* tetragonal CuFe2O2Cl4 (P4_2/m, tetragonal): r2SCAN+rVV10 largest atomic moment 3.60 μB, magnetisation 0.00 T, lead of parallel spins over the best other order -194 meV per magnetic atom
* monoclinic LuSc2RhC4 (C2/m, monoclinic): DFT (r2SCAN) density 7.17 g/cm³, energy above competing phases 30 meV/atom, cohesive energy 6.61 eV/atom, states at Fermi level 0.20 per eV per atom
* orthorhombic Si2P2Se (Imm2, orthorhombic): r2SCANh magnetic moment 0.00 μB per atom
* tetragonal BaIr2Ga2 (I4/mmm, tetragonal): DFT (r2SCAN) density 10.68 g/cm³, cohesive energy 4.97 eV/atom, states at Fermi level 0.22 per eV per atom
* cubic KFePdF6 (F-43m, cubic): r2SCAN+U magnetic moment 0.33 μB per atom
* tetragonal Gd2Mo2O7 (I4_1/a, tetragonal): r2SCAN+U shear modulus 89.5 GPa, Young's modulus 233 GPa
* tetragonal Eu2HfO4 (I4/mmm, tetragonal): r2SCAN+rVV10 magnetic moment 2.00 μB per atom
* MnCoGe (P4/nmm): DFT (r2SCAN) volume 13.7 Å³ per atom
* Pb2Ti4O9F2 (C2/m): hybrid DFT (HSE06) calculated least direct gap 4.08 eV
* monoclinic HfMoI2Br5 (Pc, monoclinic): r2SCAN+U+rVV10 calculated least direct gap 2.68 eV
* CdSb6S8I4 (P-1): r2SCAN+rVV10 magnetic moment 0.00 μB per atom
* tetragonal Ti2CuAl5 (P4/mmm, tetragonal): DFT (r2SCAN) (remark: metallic, and in good metals electrons carry most of the heat) electronic thermal conductivity by Wiedemann Franz at 300 K 87.00 W/(m K), Debye mean of the sound speeds 5.17 km/s, highest sound speed in any direction 7.83 km/s, lowest sound speed in any direction 4.40 km/s, acoustic impedance of a polycrystal 31.4 MRayl, least lattice thermal conductivity at 300 K by Cahill's model 1.24 W/(m K)
* ScAlO3 perovskite (Pnma, orthorhombic): hybrid DFT (HSE06) calculated least direct gap 6.74 eV
* monoclinic LaMoN3 (C2/c, monoclinic): hybrid DFT (HSE06) calculated band gap 3.09 eV
* monoclinic NaNb3O6 (C2/m, monoclinic): DFT (r2SCAN) volume 13.9 Å³ per atom
* triclinic Pb6C24ClF11 (P1, triclinic): hybrid DFT (HSE06) calculated band gap 0.00 eV
* monoclinic KLiS2O7 (C2, monoclinic): DFT (r2SCAN) formation energy -1.75 eV per atom
* monoclinic La2Ti2Ge2O11 (C2/m, monoclinic): DFT (r2SCAN) magnetic moment 0.00 μB per atom
* K2SeBr2Cl4 (I4/m): HSEsol formation energy -1.10 eV per atom
* tetragonal HfF4 (I4/mmm, tetragonal): hybrid DFT (HSE06) calculated band gap 7.46 eV
* NbRuSb half-Heusler: optB86b-vdW magnetic moment 0.00 μB per atom
* hexagonal ordered Mg0.5Hg0.5O (P6_3/mmc, hexagonal): G0W0 with spin-orbit coupling calculated band gap 3.50 eV
* tetragonal SmSbTe (P4/nmm, tetragonal): r2SCAN+rVV10 volume 29.1 Å³ per atom
* orthorhombic K2PtAs2 (Pbca, orthorhombic): DFT (r2SCAN) magnetic moment 0.00 μB per atom